Compound & Space group & Method & Remark & Bulk modulus B [GPa] & lab value \\
\hline
Al2Ga2AsSb3 & R3m & DFT (LDA) & - & 60 & - \\
GaIn2SbAs2 & P3m1 & DFT (r2SCAN) & - & 55 & - \\
AlScY2N4 & P2/m & PET-OMAD-S (machine-learned potential) & - & 179 & - \\
W2SeS6O3 & Cmmm & PET-OMat-S (machine-learned potential) & - & 63 & - \\
Ag3Hg & Pm-3m & DFT-PBEsol & - & 110 & - \\
Al4PAs3 & Cm & DFT-PBE & - & 71 & - \\
Cs2ClI & R-3m & DFT-PBEsol & - & 12 & - \\
Hg2Cd2S3Se & R3m & Stillinger-Weber (force field) & - & 62 & - \\
B2 AuLu & - & DFT (r2SCAN) & - & 106 & - \\
InGaSb2 & R-3m & PET-MAD-S 1.6 (machine-learned potential) & - & 53 & - \\
Cu & - & DFT (r2SCAN) & - & 161 & bulk modulus = 140 GPa (293 K, soft) \\
ZrTi2CoSi4 & Pm & PET-OMat-S (machine-learned potential) & - & 135 & - \\
YF3 & Pm-3m & PET-OMAD-S (machine-learned potential) & - & 75 & - \\
In3P2Sb & P3m1 & PBE+D3(BJ) & - & 55 & - \\
Mo3WS6Se2 & Pmm2 & GFN1-xTB (tight binding) & doubtful: it relaxed to a cell whose proportions differ from the given one's by over 8% & 53 & - \\
Sr2Mn2SiGe & Pmm2 & PET-OMat-S (machine-learned potential) & - & 37 & - \\